Calculated properties

Crystal, System, Functional, Remark, Substitution energy [eV]
wurtzite-stannite copper zinc silicon selenide, "Sb_{Zn} defect, 1 out of 4", r²SCAN+D3(BJ)-ATM, doubtful: it includes the strain energy of another functional's geometry, 2.87